Simulation summary

Formula  Symmetry  Case  Functional  Remark  Highest phonon wavenumber at q = 0 (without LO–TO splitting) [cm^-1]  measured
HfO₂  P4₂/nmc  -2% biaxial strain in the (110) plane  DFT-PBEsol  without LO-TO splitting  699  unstrained HfO2 (monoclinic, P21/c): highest zone-centre phonon = 774 cm⁻¹ (highest Raman-active mode, Raman spectroscopy)
RbH  P6₃/mmc  -  DFT (LDA)  without LO-TO splitting  607  -
BiAlO₃  P3m1  -  PBE+D3(BJ)  without LO-TO splitting  731  -
SnMoS₄  P6̄m2  +1.5% biaxial strain in the (0001) plane, other dimensions held  PET-MAD-S 1.6+D3(BJ) (machine-learned potential)  without LO-TO splitting  403  -
Sc₄GaN₅  C2/m  -  PET-MAD-S 1.6 (machine-learned potential)  without LO-TO splitting  632  -
VS2  -  sheet, on the lattice of TaS2  DFT-PBEsol  without LO-TO splitting  372  -
MoSe₂  -  2D slab, +2% uniaxial strain in its plane, at right angles to a shortest lattice vector, other dimensions held  GFN1-xTB (tight binding)  without LO-TO splitting  298  -
Zn₂NCl  P3m1  -  PBE+rVV10L  without LO-TO splitting  579  -